Computed values

[harmonic transition-state theory on RPBE//rev-vdW-DF2] MoO₂Cl₂* + Al* → MoO₂Cl* + AlCl* on Mo(110) predosed to 14.3 Al per nm², lateral cell area: 1.12 nm² (remark: it may split as it lands; the barrier may be too low, as DFT didn't follow the whole path; may be too fast, as any rise to the separated fragments isn't counted): log10(k_f/s⁻¹) at 200 °C, per site at unit coverages = 5.5, log10(k_f/s⁻¹) at 300 °C, per site at unit coverages = 6.8, log10(k_f/s⁻¹) at 400 °C, per site at unit coverages = 7.7
[harmonic transition-state theory on optB88-vdW//rev-vdW-DF2] reaction Zr(cyclo[C(CH3)CHCCHCH])* → Zr* + cyclo[C(CH3)CHCCHCH]* on Al-terminated D023-ZrAl3(110) (remark: the same calculation in rev-vdW-DF2 missed its lab check on barriers): log10 of the forward rate constant in s⁻¹ at 200 °C = -10.8, log10 of the forward rate constant in s⁻¹ at 300 °C = -6.6, log10 of the forward rate constant in s⁻¹ at 400 °C = -3.6, log10 of the site-normalized backward rate constant in s⁻¹ at unit coverages, 300 °C = 6.5
[harmonic transition-state theory on optB88-vdW//rev-vdW-DF2] the reaction HCOOH* → HCO* + OH* on Rh(111) precovered with 3.0 PF3 per nm², 1.01 nm² cell (remark: the same calculation in rev-vdW-DF2 missed its lab check on clean surfaces' barriers; the barrier may be too high, as the path starts above the reactants' lowest state): log10 of the forward rate constant in s⁻¹ at 200 °C = 6.3, log10 of the forward rate constant in s⁻¹ at 300 °C = 7.3, log10 of the forward rate constant in s⁻¹ at 400 °C = 8.0, log10 of the site-normalized backward rate constant in s⁻¹ at unit coverages, 300 °C = 7.7
[harmonic transition-state theory on r²SCAN+rVV10//rev-vdW-DF2] elementary step *Al(CH₃CH(CH₂)CH₃)2F → *Al(CH₃CH(CH₂)CH₃)F + *CH₃CH(CH₂)CH₃ over the Al-terminated NiAl (100) facet (remark: the same calculation in rev-vdW-DF2 missed its lab check on barriers; the barrier may be far too high, as the top wasn't joined to the reactant; no saddle, as the path falls straight to the products): log10 of the forward rate constant in s⁻¹ at 200 °C = 9.5, log10 of the forward rate constant in s⁻¹ at 300 °C = 10.0, log10 of the forward rate constant in s⁻¹ at 400 °C = 10.3, log10 of the site-normalized backward rate constant in s⁻¹ at unit coverages, 300 °C = 6.1, log10 γ at 300 °C, γ = reaction probability per gas-surface collision = 0.0